PBE0-1/3 gives Ba2HoSbO6 (Fm-3m) (remark: not the ground state; doubtful: the run may have ended in a false, metastable or unconverged electronic or spin state) a calculated VBM–CBM gap of 6.1 eV.

rVV10 gives Ga1 In3 S1 Se3 (R3m) (3 GPa) (remark: doubtful: the gap is so narrow that the bands may be crossed or inverted) a calculated VBM–CBM gap of 0.1 eV.

PET-OMAD-S (machine-learned potential) gives CaY4 intermetallic (I4/m) a ΔE_f of 0.1 eV per atom.

DFT-PBEsol gives Ba2Mg3Al (R-3m) an in-plane ρ_0 × λ (⊥ c) of 21.32 10⁻¹⁶ Ω m², a ρλ along the c-axis of 15.29 10⁻¹⁶ Ω m², a Voigt-Reuss-Hill Poisson ratio ν_VRH of 0.250, a polycrystalline longitudinal elastic wave velocity v_l of 3.803 km/s, a transverse elastic wave velocity in the polycrystal of 2.195 km/s and a Debye characteristic temperature from elastic data of 233.0 K.

HSE12s predicts that tin hafnium oxide (Sn3HfO8) (P-4m2) (2.5 GPa) has an atomic volume of 13 A^3/atom.

r²SCAN+D3(BJ) gives Be2Cl3I (Cm) (remark: without LO-TO splitting) a top zone-centre optical mode of 664 cm-1.

Experiment gives unstrained NbCr2 (C15, Fd-3m) a density of 7.7 g/cm³ (298 K). DFT (r2SCAN) gives cubic Laves phase NbCr2 (-2.4% axial strain in the [110] direction) a ρ of 7.963 g/cm³, a ⟨d_NN⟩ of 2.552 angstrom, a shortest Cr nearest-neighbour distance of 2.386 angstrom, a largest Cr–ligand distance in the first coordination shell of 2.460 angstrom and an average lateral strain of 0.909 %.

SevenNet-l3i5 (machine-learned potential) gives Ba1 Mo1 O6 P1 (P312) (remark: not the ground state) a second-order elastic constant C44 of 34.16 GPa, a Voigt-Reuss-Hill Poisson ratio ν_VRH of 0.349, a polycrystalline longitudinal elastic wave velocity v_l of 5.785 km/s, a transverse elastic wave velocity in the polycrystal of 2.786 km/s and a Debye characteristic temperature from elastic data of 385.3 K.